A complex of a titanium atom occupying an aluminum lattice site and a carbon atom occupying a nitrogen lattice site (Ti_Al–C_N) in aluminum nitride (AlN) (charge +1, spin 1/2, about C3v symmetry, nucleus: Al with 3 N at 1.87 to 1.89 Å and 1 C at 1.98 Å, 1.98 Å from the atom with the most spin, mean of 3 alike) was studied in r2SCAN on HSE06 geometries (remark: the isotropic part lacks core polarization), where its a_iso(²⁷Al) equals -21.7 MHz and its axial part b of the aluminum-27 hyperfine interaction (A∥ = A_iso + 2b) equals 1.71 MHz.
A complex of a lanthanum atom occupying an aluminum lattice site and a carbon atom occupying an aluminum lattice site (La_Al–C_Al) in α-alumina (charge +2, spin 1/2, about C1 symmetry, nucleus: Al with 6 O at 1.84 to 1.97 Å, 3.75 Å from the atom with the most spin) was studied in PBEsol on HSE06 geometries (remark: the isotropic part lacks core polarization), where its a_iso(²⁷Al) equals 13.6 MHz and its axial part b of the aluminum-27 hyperfine interaction (A∥ = A_iso + 2b) equals 4.35 MHz.